First-principles data

* Y5Te7 (space group C2/m): r²SCAN+rVV10 area-weighted mean surface energy from the Wulff construction 0.519 J/m^2, Wulff area fraction of the main facet family 54 %, flatness of the equilibrium crystal shape 1.09, degree of elongation of the equilibrium particle shape 1.15, sphericity of the Wulff shape 0.85, formation energy of a 5 nm nanoparticle -1.519 eV/atom
* A15 Ta3Pt: r2SCAN area-weighted mean surface energy from the Wulff construction 2.82 J/m^2, flatness of the equilibrium crystal shape 1, degree of elongation of the equilibrium particle shape 1, sphericity of the Wulff shape 0.98, formation energy of a 5 nm nanoparticle -0.088 eV/atom
* SrTiSi2O7 (space group P21/c): r²SCAN+rVV10 area-weighted mean surface energy from the Wulff construction 1.16 J/m^2, Wulff area fraction of the main facet family 38 %, flatness of the equilibrium crystal shape 1.07, degree of elongation of the equilibrium particle shape 1.18, sphericity of the Wulff shape 0.89, formation energy of a 5 nm nanoparticle -3.147 eV/atom
* sodium titanium oxide (Na7Ti16O32) (space group Pm): r2SCAN area-weighted mean surface energy from the Wulff construction 0.97 J/m^2, Wulff area fraction of the main facet family 27 %, flatness of the equilibrium crystal shape 1.02, degree of elongation of the equilibrium particle shape 1.35, sphericity of the Wulff shape 0.91, formation energy of a 5 nm nanoparticle -2.976 eV/atom
* MgZr5N6 (space group C2/m): PBEsol area-weighted mean surface energy from the Wulff construction 1.563 J/m^2, flatness of the equilibrium crystal shape 1, degree of elongation of the equilibrium particle shape 1, sphericity of the Wulff shape 0.81, formation energy of a 5 nm nanoparticle -1.637 eV/atom
* scandium nickel silicide (Sc6Ni16Si7) (space group Fm-3m): r2SCAN area-weighted mean surface energy from the Wulff construction 2.057 J/m^2, flatness of the equilibrium crystal shape 1, degree of elongation of the equilibrium particle shape 1, sphericity of the Wulff shape 0.96, formation energy of a 5 nm nanoparticle -0.565 eV/atom
* TaNiB (space group P-62m): r2SCAN area-weighted mean surface energy from the Wulff construction 3.114 J/m^2, Wulff area fraction of the main facet family 50 %, flatness of the equilibrium crystal shape 1, degree of elongation of the equilibrium particle shape 1.01, sphericity of the Wulff shape 0.96, formation energy of a 5 nm nanoparticle -0.334 eV/atom
* Fe5Si2B (space group I4/mcm): PBEsol area-weighted mean surface energy from the Wulff construction 2.507 J/m^2, Wulff area fraction of the main facet family 33 %, flatness of the equilibrium crystal shape 1.17, degree of elongation of the equilibrium particle shape 1, sphericity of the Wulff shape 0.97, formation energy of a 5 nm nanoparticle -0.213 eV/atom
* BaZnBi2 (space group I4/mmm), face: (0 0 1): r²SCAN+rVV10 area-weighted mean surface energy from the Wulff construction 0.58 J/m^2, Wulff area fraction of the main facet family 42 %, flatness of the equilibrium crystal shape 1, degree of elongation of the equilibrium particle shape 1.02, sphericity of the Wulff shape 0.95, formation energy of a 5 nm nanoparticle -0.479 eV/atom
* CaMgBi (space group P4/nmm): r²SCAN+rVV10 area-weighted mean surface energy from the Wulff construction 0.45 J/m^2, Wulff area fraction of the main facet family 61 %, flatness of the equilibrium crystal shape 1.071, degree of elongation of the equilibrium particle shape 1, sphericity of the Wulff shape 0.92, formation energy of a 5 nm nanoparticle -0.479 eV/atom
* chromium titanium telluride (Cr3TiTe8) (space group P-3m1): r²SCAN+rVV10 area-weighted mean surface energy from the Wulff construction 0.42 J/m^2, Wulff area fraction of the main facet family 54 %, flatness of the equilibrium crystal shape 2.66, degree of elongation of the equilibrium particle shape 1, sphericity of the Wulff shape 0.79, formation energy of a 5 nm nanoparticle -0.369 eV/atom
* AlB2 (space group P6/mmm), face: (0 0 1): PBEsol area-weighted mean surface energy from the Wulff construction 1.72 J/m^2, flatness of the equilibrium crystal shape 1.45, degree of elongation of the equilibrium particle shape 1, sphericity of the Wulff shape 0.92, formation energy of a 5 nm nanoparticle 0.049 eV/atom, A({001})/A_total from the Wulff construction 20 %
* scandium copper oxide (Sc3CuO) (space group Pm-3m): r²SCAN+rVV10 area-weighted mean surface energy from the Wulff construction 1.468 J/m^2, flatness of the equilibrium crystal shape 1, degree of elongation of the equilibrium particle shape 1, formation energy of a 5 nm nanoparticle -1.208 eV/atom
* tantalum boride (TaB) (space group Cmcm): r2SCAN area-weighted mean surface energy from the Wulff construction 3.478 J/m^2, Wulff area fraction of the main facet family 41 %, flatness of the equilibrium crystal shape 1.03, degree of elongation of the equilibrium particle shape 1.07, sphericity of the Wulff shape 0.95, formation energy of a 5 nm nanoparticle -0.576 eV/atom
* intermetallic LiEr3Ir2 (space group P4/mmm): r2SCAN (remark: with most of the surface rearranged) area-weighted mean surface energy from the Wulff construction 0.91 J/m^2, Wulff area fraction of the main facet family 39 %, flatness of the equilibrium crystal shape 1.77, degree of elongation of the equilibrium particle shape 1, sphericity of the Wulff shape 0.89, formation energy of a 5 nm nanoparticle -0.535 eV/atom
* strontium manganese arsenide (Sr2MnAs2) (space group Cmc21): r²SCAN+rVV10 area-weighted mean surface energy from the Wulff construction 0.91 J/m^2
* Zr5TaSi4 (space group P4/mbm): r2SCAN area-weighted mean surface energy from the Wulff construction 2.144 J/m^2, Wulff area fraction of the main facet family 41 %, flatness of the equilibrium crystal shape 1.05, degree of elongation of the equilibrium particle shape 1, sphericity of the Wulff shape 0.96, formation energy of a 5 nm nanoparticle -0.594 eV/atom
* niobium gallium carbide (Nb4GaC2) (space group P63/mmc): r2SCAN area-weighted mean surface energy from the Wulff construction 2.55 J/m^2, Wulff area fraction of the main facet family 32 %, flatness of the equilibrium crystal shape 1, degree of elongation of the equilibrium particle shape 1.09, sphericity of the Wulff shape 0.94, formation energy of a 5 nm nanoparticle -0.317 eV/atom
* Ti6Ni16Si7 G-phase: PBEsol area-weighted mean surface energy from the Wulff construction 2.526 J/m^2, Wulff area fraction of the main facet family 53 %, flatness of the equilibrium crystal shape 1, degree of elongation of the equilibrium particle shape 1, sphericity of the Wulff shape 0.97, formation energy of a 5 nm nanoparticle -0.542 eV/atom
* CaPt2Zn2 (space group I4/mmm): r²SCAN+rVV10 area-weighted mean surface energy from the Wulff construction 1.306 J/m^2, Wulff area fraction of the main facet family 39 %, flatness of the equilibrium crystal shape 1, degree of elongation of the equilibrium particle shape 1.07, sphericity of the Wulff shape 0.95, formation energy of a 5 nm nanoparticle -0.530 eV/atom
* Ti6CN (space group C2): r2SCAN area-weighted mean surface energy from the Wulff construction 1.933 J/m^2, Wulff area fraction of the main facet family 51 %, flatness of the equilibrium crystal shape 1.06, degree of elongation of the equilibrium particle shape 1.01, sphericity of the Wulff shape 0.88, formation energy of a 5 nm nanoparticle -0.499 eV/atom
* rutile TiO2 (space group P42/mnm): r²SCAN+rVV10 area-weighted mean surface energy from the Wulff construction 1.226 J/m^2, Wulff area fraction of the main facet family 43 %, flatness of the equilibrium crystal shape 1, degree of elongation of the equilibrium particle shape 1.46, sphericity of the Wulff shape 0.92, formation energy of a 5 nm nanoparticle -3.268 eV/atom; vs experiment: mean surface energy 2.2 J/m² (rutile, surface enthalpy)
* FeB-type ZrGe: LDA area-weighted mean surface energy from the Wulff construction 1.659 J/m^2, Wulff area fraction of the main facet family 40 %, flatness of the equilibrium crystal shape 1, degree of elongation of the equilibrium particle shape 1.12, sphericity of the Wulff shape 0.91, formation energy of a 5 nm nanoparticle -0.669 eV/atom
* intermetallic Zr2CuAl5 (space group P4/mmm): r2SCAN area-weighted mean surface energy from the Wulff construction 1.71 J/m^2, flatness of the equilibrium crystal shape 1, degree of elongation of the equilibrium particle shape 1.06, sphericity of the Wulff shape 0.94, formation energy of a 5 nm nanoparticle -0.281 eV/atom
* NiFeGaO4 (space group P4122): r2SCAN area-weighted mean surface energy from the Wulff construction 1.565 J/m^2, Wulff area fraction of the main facet family 35 %, flatness of the equilibrium crystal shape 1.01, degree of elongation of the equilibrium particle shape 1, sphericity of the Wulff shape 0.94, formation energy of a 5 nm nanoparticle -1.559 eV/atom
* scandium hafnium germanide (Sc5Hf5Ge6) (space group Amm2): r²SCAN+rVV10 area-weighted mean surface energy from the Wulff construction 1.92 J/m^2, flatness of the equilibrium crystal shape 1.055, degree of elongation of the equilibrium particle shape 1.03, sphericity of the Wulff shape 0.96, formation energy of a 5 nm nanoparticle -0.532 eV/atom
* titanium tin oxide (Ti2SnO6) (space group P42/mnm): r2SCAN area-weighted mean surface energy from the Wulff construction 0.95 J/m^2, Wulff area fraction of the main facet family 66 %, flatness of the equilibrium crystal shape 1, degree of elongation of the equilibrium particle shape 1.74, sphericity of the Wulff shape 0.85, formation energy of a 5 nm nanoparticle -2.710 eV/atom
* Nb3N2 (space group Immm): r²SCAN+rVV10 area-weighted mean surface energy from the Wulff construction 2.15 J/m^2, Wulff area fraction of the main facet family 63 %, flatness of the equilibrium crystal shape 1.02, degree of elongation of the equilibrium particle shape 1.16, sphericity of the Wulff shape 0.85, formation energy of a 5 nm nanoparticle -0.901 eV/atom
* intermetallic ScNi (space group Pm-3m): PBEsol area-weighted mean surface energy from the Wulff construction 1.521 J/m^2, flatness of the equilibrium crystal shape 1, degree of elongation of the equilibrium particle shape 1, sphericity of the Wulff shape 0.93, formation energy of a 5 nm nanoparticle -0.316 eV/atom
* copper zinc germanide (Cu6ZnGe) (space group P4/mmm): r²SCAN+rVV10 area-weighted mean surface energy from the Wulff construction 1.608 J/m^2, flatness of the equilibrium crystal shape 1, degree of elongation of the equilibrium particle shape 1, sphericity of the Wulff shape 0.94, formation energy of a 5 nm nanoparticle 0.122 eV/atom
* scandium zirconium oxide (Sc4ZrO) (space group R-3m): r2SCAN area-weighted mean surface energy from the Wulff construction 1.31 J/m^2, Wulff area fraction of the main facet family 35 %, flatness of the equilibrium crystal shape 1.001, degree of elongation of the equilibrium particle shape 1, sphericity of the Wulff shape 0.94, formation energy of a 5 nm nanoparticle -0.832 eV/atom
* manganese platinum antimonide (MnPt6Sb) (space group Fm-3m): r2SCAN (remark: with most of the surface rearranged) area-weighted mean surface energy from the Wulff construction 1.50 J/m^2, flatness of the equilibrium crystal shape 1, degree of elongation of the equilibrium particle shape 1, sphericity of the Wulff shape 0.96, formation energy of a 5 nm nanoparticle -0.164 eV/atom